Within PBEsol, the band of the Si-O stretch of O bonded to Ir and Si (one mode per cell) at the reacting site after the step O-H* + Ir(MeCp)(chd) → O-Ir(chd)* + MeCpH (chd = 1,3-cyclohexadiene) on hydroxylated α-cristobalite SiO<sub>2</sub>(101) (single silanols, 4.9 OH/nm²) (computational cell 1.6 nm² in area) (remark: the product may have lower forms) is found to have a mean length of the stretching bonds of 1.632 Å.